Ti2W2AlC3 (P3m1, No. 156), under biaxial strain of +1% in the (0001) plane
functional: DFT (r2SCAN)
cell length a: 3.078 Å
c lattice constant: 23.56 Å
mass density: 9.045 g cm⁻³
avg. NN distance r_NN: 2.219 Å
d_min(Al–first shell): 2.778 Å
largest Al–ligand distance in the first coordination shell: 3.078 Å

InGa3O6 (R3, No. 146)
functional: DFT-PBEsol
cell length a: 5.136 Å
c lattice constant: 13.70 Å
mass density: 6.686 g cm⁻³
avg. NN distance r_NN: 1.956 Å
d_min(Ga–first shell): 1.929 Å
largest Ga–ligand distance in the first coordination shell: 2.106 Å

MgNiO2 (C2/m), +1.5% biaxial strain in the (001) plane
functional: DFT-PBE
remark: doubtful
cell length a: 15.73 Å
lattice parameter b: 3.039 Å
c lattice constant: 5.109 Å
mass density: 4.982 g cm⁻³
avg. NN distance r_NN: 2.084 Å
d_min(Mg–first shell): 2.073 Å

CoCu (P-6m2, No. 187), uniaxial [11-20] strain of -1.6%
functional: DFT-PBEsol
cell length a: 2.463 Å
c lattice constant: 4.172 Å
mass density: 9.398 g cm⁻³
avg. NN distance r_NN: 2.418 Å
d_min(Co–first shell): 2.418 Å
largest Co–ligand distance in the first coordination shell: 2.523 Å

TiTaNbC3 (I4mm), +1% uniaxial strain along [110]
functional: DFT (r2SCAN)
cell length a: 3.151 Å
c lattice constant: 13.26 Å
mass density: 9.028 g cm⁻³
avg. NN distance r_NN: 2.171 Å
d_min(C–first shell): 2.158 Å
largest C–ligand distance in the first coordination shell: 2.292 Å

BeBrCl (Pbam, No. 55), uniaxial [001] strain of -3%
functional: PBE+D3(BJ)
cell length a: 5.396 Å
lattice parameter b: 10.35 Å
c lattice constant: 5.177 Å
mass density: 2.856 g cm⁻³
avg. NN distance r_NN: 2.073 Å
d_min(Br–first shell): 2.179 Å

Li3Al2Bi2 (C2/m, No. 12), under biaxial strain of -0.8% in the (100) plane
functional: DFT-PBEsol
cell length a: 16.76 Å
lattice parameter b: 4.488 Å
c lattice constant: 4.331 Å
mass density: 5.155 g cm⁻³
avg. NN distance r_NN: 2.805 Å
d_min(Bi–first shell): 2.771 Å

ZrPdSn (F-43m, No. 216), under biaxial strain of -1.5% in the (111) plane
functional: DFT-PBE
cell length a: 6.353 Å
mass density: 8.201 g cm⁻³
avg. NN distance r_NN: 2.739 Å
d_min(Sn–first shell): 2.742 Å
largest Sn–ligand distance in the first coordination shell: 2.778 Å
ε_⊥ (normal to the (111) plane): 1.173 %
experimental value: unstrained ZrPdSn (AgAsMg type, F-43m): a = 6.321 Å (powder), density 8.32 g/cm³ (powder, X-ray density)